Computed values

Q: What does DFT-r2SCAN give for B1 Co6 Ga2 (P-62m) (ferromagnetic configuration) (remark: doubtful)?
A: The formation energy is -0.09 eV/atom.

Task: estimate the DFT (LDA) result for Ag2 Ga1 In1 Y4 (R-3m) (remark: doubtful: it includes the strain energy of another functional's geometry).
Answer: formation energy -0.48 eV/atom

Q: What does DFT-HSE06 give for Ag1 Au2 Cu1 Ni4 Pb8 (C2/m) (under an applied pressure of 1 GPa)?
A: The density of states within about 0.4 eV of the Fermi level is 0.431 states/eV per atom.

Q: What does DFT-HSE06 give for As1 Au2 Sb1 Sr2 (P-6m2) (remark: doubtful: it includes the strain energy of another functional's geometry)?
A: The formation energy is -0.98 eV/atom.

Task: estimate the DFT-PBEsol result for Ag1 Au3 Pd4 V4 (C2) (remark: doubtful).
Answer: shortest distance from V to its first shell of neighbours 2.694 Å and longest distance from V to its first shell of neighbours 2.809 Å

Task: estimate the r2SCAN+SOC result for Al1 Mo1 (I4_1/amd).
Answer: volume 14.9 Å³/atom

Q: What does DFT-r2SCAN give for Ge1 Ni3 Pd1 Ru2 Si2 (Ama2) (under an applied pressure of 6 GPa)?
A: The density of states within about 0.4 eV of the Fermi level is 0.550 states/eV per atom.

Q: What does DFT (LDA) give for LiAgInTaTe4 (P222)?
A: The density of states within about 0.2 eV of the Fermi level is 0.476 states/eV per atom.